First-principles data

Sr$_{2}$TiO$_{3}$F$_{2}$ (P4/nmm), Ti-site vacancy (VTi) / r²SCAN with HSE06 band edges / number of unpaired electrons in the +2 charge state 0.00 / number of unpaired electrons in the +1 charge state 1 / number of unpaired electrons in the 0 charge state 0.00 / number of unpaired electrons in the -1 charge state 1 / number of unpaired electrons in the -2 charge state 0.00 / number of unpaired electrons in the -3 charge state 1
Ag$_{2}$In$_{2}$SeS$_{3}$ (C2), In-site Ni (NiIn) / r²SCAN+rVV10 with HSE06 band edges / number of unpaired electrons in the 0 charge state 3 / number of unpaired electrons in the -1 charge state 2